Relaxed structures from a DFT study of the gas-phase reaction Ru(C2H5)Cp(CO)2 + Si(OH)(CH3)(OSiH3)2 → Ru(OSi(CH3)(OSiH3)2)Cp(CO)2 + C2H6; second reactant: a molecular model of a silanol beside a methyl, surface modeled: a low-k organosilicate

They can include metastable forms and fragments. Learned potentials proposed many of the starting structures.

The reactants' complex (10 C, 20 H, 5 O, 1 Ru and 3 Si atoms, singlet), relaxed in ωB97X-D3(BJ):
39
pbc="F F F"
Ru -1.562 -0.024 -1.219
C -0.055 -1.244 -2.125
H 0.643 -0.634 -2.721
H 0.562 -1.704 -1.334
C -0.622 -2.359 -3.004
H -1.285 -3.034 -2.439
H -1.209 -1.961 -3.848
H 0.185 -2.981 -3.432
C -1.913 -0.649 0.92
H -1.172 -0.559 1.712
C -2.896 0.342 0.57
H -3.01 1.319 1.038
C -3.684 -0.179 -0.486
H -4.514 0.329 -0.975
C -3.197 -1.496 -0.805
H -3.609 -2.169 -1.554
C -2.118 -1.78 0.083
H -1.525 -2.694 0.098
C -1.925 0.549 -2.957
O -2.167 0.887 -4.025
C -0.296 1.324 -1.008
O 0.474 2.163 -0.86
C 2.74 -0.363 3.465
H 2.029 -0.925 4.089
H 3.573 -1.033 3.201
H 3.143 0.468 4.063
Si 1.915 0.274 1.946
O 1.369 -1.012 1.09
H 0.803 -0.841 0.327
O 2.954 1.173 1.066
Si 3.643 1.215 -0.42
H 3.654 2.614 -0.91
H 5.04 0.717 -0.327
H 2.889 0.356 -1.37
O 0.642 1.229 2.329
Si 0.233 2.813 2.426
H 1.241 3.674 1.762
H -1.091 2.999 1.778
H 0.12 3.198 3.857

An intermediate (10 C, 20 H, 5 O, 1 Ru and 3 Si atoms, singlet), relaxed in ωB97X-D3(BJ):
39
pbc="F F F"
Ru -0.022 0.787 1.845
C 1.89 1.904 0.518
H 1.048 2.009 -0.174
H 2.289 2.912 0.716
C 2.955 0.956 -0.017
H 2.535 -0.035 -0.242
H 3.391 1.351 -0.948
H 3.774 0.819 0.706
C -1.938 0.483 2.785
H -2.328 -0.494 3.064
C -1.199 1.389 3.638
H -0.879 1.182 4.659
C -0.925 2.559 2.9
H -0.366 3.425 3.253
C -1.538 2.42 1.594
H -1.518 3.159 0.795
C -2.193 1.169 1.55
H -2.737 0.759 0.7
C 0.993 -0.539 2.692
O 1.552 -1.362 3.259
C -0.121 -0.446 0.236
O -0.191 -1.666 0.209
C -0.256 0.509 -3.765
H 0.66 1.12 -3.748
H -0.299 -0.018 -4.73
H -1.125 1.181 -3.7
Si -0.257 -0.702 -2.376
O -0.215 0.216 -0.967
H 1.615 1.607 1.591
O -1.617 -1.591 -2.424
Si -2.612 -2.407 -1.403
H -3.819 -2.765 -2.196
H -3.047 -1.535 -0.282
H -1.994 -3.646 -0.884
O 1.072 -1.63 -2.475
Si 1.692 -2.965 -1.737
H 2.646 -3.57 -2.704
H 2.446 -2.59 -0.516
H 0.638 -3.956 -1.421
